Simulation summary

Hf2TaBa3O9 [P4/mmm] by SevenNet-l3i5 (machine-learned potential) → arithmetic mean of the Voigt and Reuss shear moduli 87.32 GPa, Young's modulus (Voigt–Reuss–Hill average) 222.0 GPa, c11 308.9 GPa, c12 91.32 GPa, c13 89.25 GPa, c33 299.8 GPa
Ga5P4As [Imm2], on the lattice of Al5P4As by PBE → arithmetic mean of the Voigt and Reuss shear moduli 49.10 GPa, Young's modulus (Voigt–Reuss–Hill average) 120.5 GPa
HgCdTe2 [P3m1] by PBEsol → arithmetic mean of the Voigt and Reuss shear moduli 13.39 GPa, Young's modulus (Voigt–Reuss–Hill average) 36.26 GPa, c11 60.38 GPa, c12 35.29 GPa, c13 27.56 GPa, c33 70.92 GPa
Sn2PbZnO6 [Cm] by MACE-MPA-0+D3(BJ) (machine-learned potential) → arithmetic mean of the Voigt and Reuss shear moduli 25.20 GPa, Young's modulus (Voigt–Reuss–Hill average) 65.36 GPa, isotropic Poisson ratio (VRH) 0.297, polycrystalline P-wave velocity 3.716 km/s, polycrystalline shear wave velocity 1.998 km/s, elastic Debye temperature θD 263.9 K
Ir3RuO8 [R-3] by PBE → arithmetic mean of the Voigt and Reuss shear moduli 147.9 GPa, Young's modulus (Voigt–Reuss–Hill average) 380.5 GPa, c11 500.5 GPa, c12 201.2 GPa, c13 186.8 GPa, c33 517.0 GPa
Al7P2As5 [R3m] by GFN1-xTB (tight binding) → arithmetic mean of the Voigt and Reuss shear moduli 30.63 GPa, Young's modulus (Voigt–Reuss–Hill average) 79.87 GPa, c11 116.6 GPa, c12 47.67 GPa, c13 39.44 GPa, c33 124.8 GPa
Mg2CdZn2O5 [Imm2] by PBEsol → arithmetic mean of the Voigt and Reuss shear moduli 34.41 GPa, Young's modulus (Voigt–Reuss–Hill average) 94.59 GPa, isotropic Poisson ratio (VRH) 0.374, polycrystalline P-wave velocity 5.916 km/s, polycrystalline shear wave velocity 2.651 km/s
CoRuSi4 [R-3m] by PET-OMat-S (machine-learned potential) → arithmetic mean of the Voigt and Reuss shear moduli 44.75 GPa, Young's modulus (Voigt–Reuss–Hill average) 122.7 GPa, c11 202.7 GPa, c12 118.4 GPa, c13 143.6 GPa, c33 221.8 GPa
Al2GaIn3P6 [P3m1] by PET-OMat-S+D3(BJ) (machine-learned potential) → arithmetic mean of the Voigt and Reuss shear moduli 37.34 GPa, Young's modulus (Voigt–Reuss–Hill average) 95.81 GPa, c11 128.7 GPa, c12 47.84 GPa, c13 40.24 GPa, c33 148.4 GPa
Mo2YRbO6 [P4/mmm] by PET-OMat-S (machine-learned potential) → arithmetic mean of the Voigt and Reuss shear moduli 53.88 GPa, Young's modulus (Voigt–Reuss–Hill average) 144.9 GPa, c11 200.7 GPa, c12 158.0 GPa, c13 82.19 GPa, c33 360.3 GPa
Ni5PtCoMn [Immm] by PET-OMat-S (machine-learned potential) → arithmetic mean of the Voigt and Reuss shear moduli 88.23 GPa, Young's modulus (Voigt–Reuss–Hill average) 227.7 GPa, isotropic Poisson ratio (VRH) 0.290, polycrystalline P-wave velocity 5.300 km/s, polycrystalline shear wave velocity 2.881 km/s, elastic Debye temperature θD 420.8 K
Cd4S3Te [P3m1] by PBEsol+D3 → arithmetic mean of the Voigt and Reuss shear moduli 12.88 GPa, Young's modulus (Voigt–Reuss–Hill average) 36.28 GPa, c11 84.52 GPa, c12 60.37 GPa, c13 51.37 GPa, c33 101.2 GPa
BaMg2Bi2 [P-3m1] by SevenNet-l3i5 (machine-learned potential) → arithmetic mean of the Voigt and Reuss shear moduli 10.34 GPa, Young's modulus (Voigt–Reuss–Hill average) 27.99 GPa, c11 44.61 GPa, c12 25.68 GPa, c13 25.28 GPa, c33 44.57 GPa
SnZn3Ag3Ge [Pm] by MACE-MPA-0 (machine-learned potential) → arithmetic mean of the Voigt and Reuss shear moduli 7.21 GPa, Young's modulus (Voigt–Reuss–Hill average) 20.73 GPa, isotropic Poisson ratio (VRH) 0.438, polycrystalline P-wave velocity 2.841 km/s, polycrystalline shear wave velocity 0.942 km/s, elastic Debye temperature θD 121.4 K
ZnB12C2 [R-3m] by PET-OMAD-S (machine-learned potential) → arithmetic mean of the Voigt and Reuss shear moduli 191.4 GPa, Young's modulus (Voigt–Reuss–Hill average) 434.3 GPa, c11 509.3 GPa, c12 106.2 GPa, c13 -24.64 GPa, c33 649.7 GPa
In4Sb3As [P-43m] by PBE → arithmetic mean of the Voigt and Reuss shear moduli 19.51 GPa, Young's modulus (Voigt–Reuss–Hill average) 50.19 GPa, c11 57.03 GPa, c12 30.24 GPa, c44 25.10 GPa, isotropic Poisson ratio (VRH) 0.286
B4 ZnO by PBE+D4 → arithmetic mean of the Voigt and Reuss shear moduli 39.40 GPa, Young's modulus (Voigt–Reuss–Hill average) 107.8 GPa, c11 193.8 GPa, c12 116.2 GPa, c13 102.0 GPa; vs expt.: shear modulus = 45.6 GPa (polycrystal, 298 K, density 5700 kg/m3, read from graph), Young's modulus = 123 GPa (298 K, isotropic average from single-crystal elastic constants), C11 = 209.7 GPa (single crystal), C12 = 120 GPa (zincite, single crystal, 298 K), C13 = 105.1 GPa (single crystal)
Cd3SSeTe [P3m1] by PET-MAD-S 1.6 (machine-learned potential) → arithmetic mean of the Voigt and Reuss shear moduli 15.51 GPa, Young's modulus (Voigt–Reuss–Hill average) 41.84 GPa, c11 70.63 GPa, c12 34.57 GPa, c13 31.68 GPa, c33 78.48 GPa
K2TaNbO6 [Fm-3m] by SevenNet-0 (machine-learned potential) → arithmetic mean of the Voigt and Reuss shear moduli 106.5 GPa, Young's modulus (Voigt–Reuss–Hill average) 265.8 GPa, energy difference ΔE with respect to the Pmm2 phase 3.29 meV atom⁻¹, isotropic Poisson ratio (VRH) 0.247, polycrystalline P-wave velocity 7.510 km/s, polycrystalline shear wave velocity 4.351 km/s
Rb6PAs [P-6m2] by PET-OMat-S (machine-learned potential) → arithmetic mean of the Voigt and Reuss shear moduli 3.93 GPa, Young's modulus (Voigt–Reuss–Hill average) 10.51 GPa, c11 15.97 GPa, c12 11.40 GPa, c13 4.45 GPa, c33 24.48 GPa
2H-GaP by PBE → arithmetic mean of the Voigt and Reuss shear moduli 50.11 GPa, Young's modulus (Voigt–Reuss–Hill average) 123.4 GPa, c11 149.6 GPa, c12 46.82 GPa, c13 30.51 GPa; vs expt.: GaP (F-43m): shear modulus = 56.5 GPa, Young's modulus = 140 GPa
TiWTaC3 [C2/m] by PET-OMat-S (machine-learned potential) → arithmetic mean of the Voigt and Reuss shear moduli 177.5 GPa, Young's modulus (Voigt–Reuss–Hill average) 445.4 GPa, ω_max(Γ) of the simulation cell 690.9 cm^-1, energy per atom referenced to the Imm2 atomic arrangement 4.587 meV atom⁻¹, isotropic Poisson ratio (VRH) 0.255, polycrystalline P-wave velocity 6.794 km/s
InGa2AlO6 [Cm] by MACE-MPA-0+D3(BJ) (machine-learned potential) → arithmetic mean of the Voigt and Reuss shear moduli 71.46 GPa, Young's modulus (Voigt–Reuss–Hill average) 183.7 GPa
zinc-blende SiGe by MACE-MPA-0 (machine-learned potential) → arithmetic mean of the Voigt and Reuss shear moduli 42.90 GPa, Young's modulus (Voigt–Reuss–Hill average) 108.1 GPa, energy difference ΔE with respect to the P-6m2 phase 15.15 meV atom⁻¹, isotropic Poisson ratio (VRH) 0.260, hardness (Vickers, empirical estimate) 6.478 GPa, polycrystalline P-wave velocity 5.862 km/s